Relaxed structures from a DFT study of Al(CH3CH(CH2)CH3)3Cl adsorbed on Al/Ru-terminated RuAl(110)

They can include metastable forms and reference structures, such as a clean host or a free molecule. Learned potentials proposed many of the starting structures, and made any amorphous part.

A slab (Al57C12ClH27Ru56), relaxed in rev-vdW-DF2 with the first 56 atoms held:
153
Lattice="14.6617 0 0 -4.8872 12.0953 0 0 0 27.5" pbc="T T F"
Al 3.665 0 6
Al 10.996 0 6
Ru 1.222 0.864 6
Ru 8.553 0.864 6
Al 6.109 1.728 6
Al 13.44 1.728 6
Ru 3.665 2.592 6
Ru 10.996 2.592 6
Al 1.222 3.456 6
Al 8.553 3.456 6
Ru -1.222 4.32 6
Ru 6.109 4.32 6
Al 3.665 5.184 6
Al 10.996 5.184 6
Ru 1.222 6.048 6
Ru 8.553 6.048 6
Al -1.222 6.912 6
Al 6.109 6.912 6
Ru 3.665 7.776 6
Ru 10.996 7.776 6
Al 1.222 8.639 6
Al 8.553 8.639 6
Ru -1.222 9.503 6
Ru 6.109 9.503 6
Al -3.665 10.367 6
Al 3.665 10.367 6
Ru 1.222 11.231 6
Ru 8.553 11.231 6
Al 0 0 8.116
Al 7.331 0 8.116
Ru 4.887 0.864 8.116
Ru 12.218 0.864 8.116
Al 2.444 1.728 8.116
Al 9.774 1.728 8.116
Ru 0 2.592 8.116
Ru 7.331 2.592 8.116
Al 4.887 3.456 8.116
Al 12.218 3.456 8.116
Ru 2.444 4.32 8.116
Ru 9.774 4.32 8.116
Al 0 5.184 8.116
Al 7.331 5.184 8.116
Ru -2.444 6.048 8.116
Ru 4.887 6.048 8.116
Al 2.444 6.912 8.116
Al 9.774 6.912 8.116
Ru 0 7.776 8.116
Ru 7.331 7.776 8.116
Al -2.444 8.639 8.116
Al 4.887 8.639 8.116
Ru 2.444 9.503 8.116
Ru 9.774 9.503 8.116
Al 0 10.367 8.116
Al 7.331 10.367 8.116
Ru -2.444 11.231 8.116
Ru 4.887 11.231 8.116
Ru 1.222 0.878 10.207
Ru 8.549 0.854 10.208
Al 6.112 1.729 10.203
Ru 3.671 2.6 10.207
Ru 11.008 2.575 10.207
Al 1.215 3.452 10.227
Al 8.56 3.454 10.207
Ru -1.208 4.315 10.213
Ru 6.115 4.321 10.212
Al 3.674 5.189 10.206
Al 11 5.177 10.197
Ru 1.229 6.047 10.213
Ru 8.553 6.047 10.214
Al -1.223 6.912 10.207
Al 6.107 6.91 10.201
Ru 3.662 7.777 10.214
Ru 10.991 7.777 10.213
Al 1.216 8.641 10.202
Al 8.549 8.641 10.209
Ru -1.226 9.508 10.216
Ru 6.094 9.5 10.204
Al -3.664 10.376 10.217
Al 3.658 10.366 10.221
Ru 1.217 11.233 10.216
Ru 8.541 11.24 10.197
Al -1.231 12.093 10.228
Al 6.104 12.092 10.234
Al 13.449 1.736 10.264
Al 14.651 0.017 12.256
Ru 4.914 0.883 12.3
Al 2.47 1.72 12.301
Al 9.745 1.746 12.289
Ru 7.323 2.591 12.301
Al 12.234 3.445 12.29
Al 4.892 3.47 12.342
Ru 2.462 4.331 12.288
Ru 9.792 4.33 12.3
Al -0.002 5.199 12.326
Al 7.343 5.171 12.347
Ru 12.203 6.041 12.296
Ru 4.903 6.06 12.306
Al 2.455 6.909 12.346
Al 9.759 6.921 12.34
Ru 0.009 7.778 12.3
Ru 7.309 7.76 12.3
Al -2.435 8.625 12.324
Al 4.867 8.652 12.349
Ru 2.412 9.491 12.305
Ru 9.77 9.505 12.3
Al 7.332 10.331 12.272
Al -0.018 10.384 12.342
Ru 4.886 11.231 12.342
Al 2.454 12.083 12.349
Ru 12.186 0.841 12.369
Ru 0.031 2.608 12.425
Ru -2.465 11.216 12.366
H 12.74 0.121 14.241
H 5.388 11.533 14.273
H -2.643 10.899 14.416
H 11.675 1.646 14.491
C 11.987 0.657 14.895
Cl 0.108 2.553 14.876
H 9.617 10.93 14.855
H 1.801 0.472 15.04
H 12.08 3.876 15.247
C -3.03 11.502 15.297
C 5.915 11.863 15.252
H 10.865 8.864 15.389
H 7.112 10.034 15.356
H 9.382 1.409 15.5
C -4.38 10.944 15.754
C 6.338 10.565 15.936
C 9.727 0.512 16.039
H 11.111 5.15 16.014
H 10.584 3.453 16.128
C 11.466 4.113 16.136
H 5.48 9.887 16.056
H -2.256 11.38 16.074
C 10.429 9.483 16.194
H 3.967 11.959 16.212
Al 13.386 1.267 16.28
H 9.452 9.049 16.458
H -0.475 4.619 16.552
H 6.752 10.777 16.935
C 9.667 11.842 16.851
H 10.117 0.833 17.017
H -3.579 9.411 17.078
H -1.464 5.932 17.235
C 12.293 3.954 17.416
C -1.153 4.884 17.378
H 0.701 0.131 17.502
H 9.042 11.217 17.518
C 12.694 2.489 17.697
H 11.808 1.949 18.09
H 11.652 4.298 18.253
H -0.58 4.827 18.316
H 13.421 2.471 18.531

A slab (Al57C12ClH27Ru56), relaxed in rev-vdW-DF2 with the first 56 atoms held:
153
Lattice="14.6617 0 0 -4.8872 12.0953 0 0 0 27.5" pbc="T T F"
Al 3.665 0 6
Al 10.996 0 6
Ru 1.222 0.864 6
Ru 8.553 0.864 6
Al 6.109 1.728 6
Al 13.44 1.728 6
Ru 3.665 2.592 6
Ru 10.996 2.592 6
Al 1.222 3.456 6
Al 8.553 3.456 6
Ru -1.222 4.32 6
Ru 6.109 4.32 6
Al 3.665 5.184 6
Al 10.996 5.184 6
Ru 1.222 6.048 6
Ru 8.553 6.048 6
Al -1.222 6.912 6
Al 6.109 6.912 6
Ru 3.665 7.776 6
Ru 10.996 7.776 6
Al 1.222 8.639 6
Al 8.553 8.639 6
Ru -1.222 9.503 6
Ru 6.109 9.503 6
Al -3.665 10.367 6
Al 3.665 10.367 6
Ru 1.222 11.231 6
Ru 8.553 11.231 6
Al 0 0 8.116
Al 7.331 0 8.116
Ru 4.887 0.864 8.116
Ru 12.218 0.864 8.116
Al 2.444 1.728 8.116
Al 9.774 1.728 8.116
Ru 0 2.592 8.116
Ru 7.331 2.592 8.116
Al 4.887 3.456 8.116
Al 12.218 3.456 8.116
Ru 2.444 4.32 8.116
Ru 9.774 4.32 8.116
Al 0 5.184 8.116
Al 7.331 5.184 8.116
Ru -2.444 6.048 8.116
Ru 4.887 6.048 8.116
Al 2.444 6.912 8.116
Al 9.774 6.912 8.116
Ru 0 7.776 8.116
Ru 7.331 7.776 8.116
Al -2.444 8.639 8.116
Al 4.887 8.639 8.116
Ru 2.444 9.503 8.116
Ru 9.774 9.503 8.116
Al 0 10.367 8.116
Al 7.331 10.367 8.116
Ru -2.444 11.231 8.116
Ru 4.887 11.231 8.116
Al 3.659 0.002 10.21
Al 10.994 0 10.23
Ru 1.214 0.877 10.213
Ru 8.546 0.857 10.205
Al 6.106 1.725 10.198
Al 13.439 1.717 10.249
Ru 3.667 2.596 10.208
Ru 10.992 2.588 10.193
Al 1.233 3.465 10.225
Al 8.559 3.464 10.227
Ru -1.212 4.321 10.194
Ru 6.108 4.318 10.214
Al 3.661 5.18 10.228
Al 10.995 5.191 10.236
Ru 8.553 6.041 10.213
Ru 1.228 6.054 10.209
Al -1.238 6.904 10.229
Al 6.113 6.911 10.192
Ru 3.668 7.774 10.21
Ru 11.003 7.778 10.215
Al 1.223 8.64 10.196
Al 8.553 8.642 10.207
Ru -1.22 9.502 10.216
Ru 6.103 9.504 10.212
Al -3.669 10.375 10.195
Al 3.665 10.368 10.225
Ru 1.218 11.227 10.211
Ru 8.543 11.239 10.219
Al 12.276 3.381 12.215
Al -0.016 0.036 12.333
Ru 4.91 0.865 12.3
Al 2.48 1.7 12.309
Al 9.746 1.759 12.276
Ru 0.057 2.615 12.349
Ru 7.301 2.57 12.293
Al 4.875 3.471 12.332
Al 7.364 5.148 12.34
Al -0.022 5.219 12.291
Ru 4.931 6.072 12.295
Al 2.469 6.894 12.336
Al 9.737 6.967 12.298
Ru 0.024 7.788 12.291
Ru 7.302 7.758 12.296
Al -2.427 8.603 12.344
Al 4.861 8.66 12.337
Ru 2.405 9.482 12.304
Ru 9.798 9.532 12.299
Al 7.342 10.33 12.322
Al -0.02 10.383 12.345
Ru -2.464 11.21 12.301
Ru 4.89 11.238 12.339
Al 2.456 12.07 12.336
Ru 12.175 0.827 12.38
Ru 2.439 4.314 12.355
Ru 9.816 4.355 12.37
Ru 12.165 6.019 12.381
H 11.559 1.472 14.18
H -0.173 2.64 14.297
H 2.442 3.746 14.378
H 5.007 11.388 14.415
Cl 11.323 4.603 14.473
H -0.356 4.431 14.718
H 9.115 1.672 15.042
C -0.249 3.417 15.145
H 12.763 0.523 15.179
C 11.903 1.216 15.25
H 1.697 1.386 15.316
H 1.909 5.226 15.291
C 2.179 4.166 15.396
H 6.331 10.598 15.352
C 5.465 11.268 15.442
Al 12.602 2.984 15.896
C 10.732 0.55 15.986
C 1.029 3.345 15.986
H 3.104 4.094 15.989
H 4.689 10.776 16.05
C 9.499 1.455 16.055
C 1.445 1.9 16.259
H 9.721 2.419 16.535
H -1.253 5.818 16.504
H 8.682 0.975 16.616
H 0.632 1.331 16.737
H 2.327 1.85 16.915
H 11.086 0.38 17.024
H 0.792 3.823 16.958
H 11.945 6.374 17.341
C -1.692 5.997 17.499
C 12.105 3.615 17.712
H 11.049 3.949 17.683
H -1.11 6.798 17.98
H 12.102 2.726 18.374
C -1.714 4.729 18.358
H -0.672 4.368 18.455
H 11.414 5.435 19.73
C 12.448 5.056 19.77
H -1.59 5.824 20.255
H 12.451 4.16 20.41

A slab (Al57C12ClH27Ru56), relaxed in rev-vdW-DF2 with the first 56 atoms held:
153
Lattice="14.6617 0 0 -4.8872 12.0953 0 0 0 27.5" pbc="T T F"
Al 3.665 0 6
Al 10.996 0 6
Ru 1.222 0.864 6
Ru 8.553 0.864 6
Al 6.109 1.728 6
Al 13.44 1.728 6
Ru 3.665 2.592 6
Ru 10.996 2.592 6
Al 1.222 3.456 6
Al 8.553 3.456 6
Ru -1.222 4.32 6
Ru 6.109 4.32 6
Al 3.665 5.184 6
Al 10.996 5.184 6
Ru 1.222 6.048 6
Ru 8.553 6.048 6
Al -1.222 6.912 6
Al 6.109 6.912 6
Ru 3.665 7.776 6
Ru 10.996 7.776 6
Al 1.222 8.639 6
Al 8.553 8.639 6
Ru -1.222 9.503 6
Ru 6.109 9.503 6
Al -3.665 10.367 6
Al 3.665 10.367 6
Ru 1.222 11.231 6
Ru 8.553 11.231 6
Al 0 0 8.116
Al 7.331 0 8.116
Ru 4.887 0.864 8.116
Ru 12.218 0.864 8.116
Al 2.444 1.728 8.116
Al 9.774 1.728 8.116
Ru 0 2.592 8.116
Ru 7.331 2.592 8.116
Al 4.887 3.456 8.116
Al 12.218 3.456 8.116
Ru 2.444 4.32 8.116
Ru 9.774 4.32 8.116
Al 0 5.184 8.116
Al 7.331 5.184 8.116
Ru -2.444 6.048 8.116
Ru 4.887 6.048 8.116
Al 2.444 6.912 8.116
Al 9.774 6.912 8.116
Ru 0 7.776 8.116
Ru 7.331 7.776 8.116
Al -2.444 8.639 8.116
Al 4.887 8.639 8.116
Ru 2.444 9.503 8.116
Ru 9.774 9.503 8.116
Al 0 10.367 8.116
Al 7.331 10.367 8.116
Ru -2.444 11.231 8.116
Ru 4.887 11.231 8.116
Ru 1.221 0.878 10.207
Ru 8.549 0.853 10.207
Al 6.112 1.728 10.202
Ru 3.671 2.599 10.207
Ru 11.007 2.575 10.207
Al 1.217 3.453 10.224
Al 8.561 3.454 10.209
Ru -1.208 4.314 10.212
Ru 6.115 4.32 10.213
Al 3.675 5.188 10.206
Al 11 5.176 10.202
Ru 1.23 6.048 10.212
Ru 8.554 6.046 10.215
Al -1.223 6.91 10.208
Al 6.108 6.909 10.201
Ru 3.663 7.777 10.214
Ru 10.993 7.776 10.214
Al 1.217 8.641 10.202
Al 8.55 8.64 10.207
Ru -1.226 9.507 10.218
Ru 6.095 9.499 10.204
Al -3.663 10.376 10.216
Al 3.659 10.366 10.22
Ru 1.217 11.233 10.216
Ru 8.542 11.239 10.197
Al -1.232 12.093 10.227
Al 6.104 12.091 10.232
Al 13.448 1.734 10.262
Al 14.65 0.014 12.26
Ru 4.912 0.88 12.299
Al 2.471 1.719 12.3
Al 9.742 1.743 12.288
Ru 7.321 2.589 12.301
Al 12.235 3.445 12.29
Al 4.892 3.469 12.343
Ru 2.464 4.331 12.288
Ru 9.793 4.325 12.309
Al 0.001 5.2 12.32
Al 7.344 5.17 12.348
Ru 12.208 6.04 12.304
Ru 4.905 6.059 12.305
Al 2.456 6.909 12.346
Al 9.763 6.917 12.342
Ru 0.01 7.779 12.3
Ru 7.313 7.76 12.3
Al -2.434 8.625 12.33
Al 4.87 8.65 12.347
Ru 2.415 9.49 12.305
Ru 9.773 9.502 12.298
Al 7.335 10.331 12.269
Al -0.016 10.383 12.344
Ru 4.885 11.228 12.34
Al 2.453 12.082 12.349
Ru 12.182 0.839 12.365
Ru 0.033 2.609 12.414
Ru -2.464 11.215 12.365
H 12.756 0.165 14.233
H 5.411 11.472 14.279
H 11.587 1.612 14.467
H -2.694 11.008 14.47
C 11.971 0.656 14.887
Cl 0.119 2.585 14.85
H 9.589 11.11 14.913
H 1.836 0.579 15.121
H 7.256 10.014 15.217
C 5.964 11.782 15.25
H -1.673 4.653 15.304
H 10.783 3.415 15.431
H 10.747 9.006 15.449
C -3.045 11.605 15.368
H 9.344 1.218 15.635
C -4.42 11.104 15.819
C 6.485 10.482 15.854
H 5.67 9.754 15.985
C 9.773 0.328 16.119
H -2.278 11.434 16.142
H -2.298 6.029 16.24
Al 13.32 1.391 16.253
H 10.112 4.835 16.256
C -1.824 5.038 16.328
C 10.336 9.639 16.257
H 4.07 11.71 16.312
C 10.625 3.875 16.424
H 9.347 9.237 16.526
H -0.828 5.173 16.779
H 6.939 10.673 16.839
C 9.639 12.026 16.91
H 9.947 3.222 16.994
H 10.196 0.64 17.088
C 11.957 4.09 17.147
H -3.669 9.542 17.137
H 0.682 0.364 17.518
C 12.664 2.772 17.539
H 9.054 11.411 17.619
H -1.107 3.025 18.147
H 11.718 4.62 18.091
H 12.002 2.22 18.238

A slab (Al57C12ClH27Ru56), relaxed in rev-vdW-DF2 with the first 56 atoms held:
153
Lattice="14.6617 0 0 -4.8872 12.0953 0 0 0 27.5" pbc="T T F"
Al 3.665 0 6
Al 10.996 0 6
Ru 1.222 0.864 6
Ru 8.553 0.864 6
Al 6.109 1.728 6
Al 13.44 1.728 6
Ru 3.665 2.592 6
Ru 10.996 2.592 6
Al 1.222 3.456 6
Al 8.553 3.456 6
Ru -1.222 4.32 6
Ru 6.109 4.32 6
Al 3.665 5.184 6
Al 10.996 5.184 6
Ru 1.222 6.048 6
Ru 8.553 6.048 6
Al -1.222 6.912 6
Al 6.109 6.912 6
Ru 3.665 7.776 6
Ru 10.996 7.776 6
Al 1.222 8.639 6
Al 8.553 8.639 6
Ru -1.222 9.503 6
Ru 6.109 9.503 6
Al -3.665 10.367 6
Al 3.665 10.367 6
Ru 1.222 11.231 6
Ru 8.553 11.231 6
Al 0 0 8.116
Al 7.331 0 8.116
Ru 4.887 0.864 8.116
Ru 12.218 0.864 8.116
Al 2.444 1.728 8.116
Al 9.774 1.728 8.116
Ru 0 2.592 8.116
Ru 7.331 2.592 8.116
Al 4.887 3.456 8.116
Al 12.218 3.456 8.116
Ru 2.444 4.32 8.116
Ru 9.774 4.32 8.116
Al 0 5.184 8.116
Al 7.331 5.184 8.116
Ru -2.444 6.048 8.116
Ru 4.887 6.048 8.116
Al 2.444 6.912 8.116
Al 9.774 6.912 8.116
Ru 0 7.776 8.116
Ru 7.331 7.776 8.116
Al -2.444 8.639 8.116
Al 4.887 8.639 8.116
Ru 2.444 9.503 8.116
Ru 9.774 9.503 8.116
Al 0 10.367 8.116
Al 7.331 10.367 8.116
Ru -2.444 11.231 8.116
Ru 4.887 11.231 8.116
Ru 1.218 0.863 10.217
Ru 8.559 0.867 10.212
Al 6.107 1.726 10.206
Al 13.438 1.725 10.197
Ru 3.658 2.591 10.217
Ru 10.995 2.59 10.213
Al 1.235 3.458 10.226
Al 8.552 3.46 10.193
Ru -1.231 4.309 10.202
Ru 6.109 4.324 10.214
Al 3.668 5.178 10.229
Al 10.995 5.183 10.226
Ru 1.216 6.048 10.189
Ru 8.552 6.052 10.218
Al -1.228 6.907 10.227
Al 6.098 6.901 10.235
Ru 3.67 7.786 10.192
Ru 10.995 7.768 10.212
Al 1.217 8.648 10.245
Al 8.558 8.643 10.199
Ru -1.216 9.489 10.217
Ru 6.117 9.507 10.209
Al -3.661 10.364 10.212
Al 3.675 10.375 10.226
Ru 1.233 11.225 10.213
Ru 8.554 11.235 10.212
Al -1.22 12.088 10.194
Al 6.104 12.091 10.229
Al 2.403 6.983 12.21
Al 7.318 0.04 12.314
Ru 4.861 0.843 12.297
Ru 12.252 0.885 12.303
Al 9.798 1.705 12.341
Al 2.423 1.763 12.34
Ru -0.03 2.573 12.293
Ru 7.359 2.613 12.294
Al 4.922 3.406 12.304
Al 12.19 3.475 12.344
Ru 9.734 4.295 12.306
Al 0.017 5.139 12.253
Al 7.3 5.224 12.345
Ru -2.44 6.049 12.338
Al 9.789 6.891 12.348
Ru 7.362 7.804 12.297
Al 4.917 8.606 12.293
Al -2.481 8.662 12.32
Ru 9.751 9.496 12.306
Al 0.021 10.344 12.316
Al 7.319 10.396 12.34
Ru -2.421 11.249 12.301
Al -4.869 12.072 12.346
Ru 2.493 4.35 12.37
Ru 4.844 6.008 12.365
Ru -0.046 7.751 12.363
Ru 2.479 9.541 12.357
Ru 4.876 11.223 12.352
H 0.505 6.87 14.011
H 2.208 9.362 14.289
H 4.317 11.322 14.441
Cl 3.06 5.687 14.527
H -1.819 6.313 14.503
H 3.806 8.515 14.706
H -0.263 8.381 14.788
C 0.045 7.33 14.964
H -0.088 4.564 15.118
C 2.901 8.989 15.129
H 1.802 11.587 15.287
C -1.141 6.466 15.405
H 5.411 10.258 15.411
C 4.537 10.922 15.474
C -0.713 5.076 15.872
Al 1.85 7.438 15.87
C 3.304 10.182 16.003
H -1.589 4.437 16.064
H -2.346 8.157 16.075
H 4.801 11.798 16.087
C 2.129 11.13 16.237
C -1.978 7.191 16.457
H 4.753 7.14 16.567
H 1.261 10.598 16.662
H -0.126 5.141 16.802
H 11.813 6.587 16.754
H 2.397 11.946 16.925
H 3.606 9.764 16.985
H -1.375 7.387 17.359
H 3.488 5.184 17.46
C 4.735 6.917 17.646
C 2.19 6.886 17.742
H 5.657 6.365 17.882
C 3.492 6.119 18.05
H 1.328 6.301 18.108
H 4.772 7.876 18.191
H 2.181 7.819 18.346
C 3.57 5.734 19.531
H 4.479 5.152 19.75
H 2.699 5.133 19.831
H 3.587 6.638 20.163
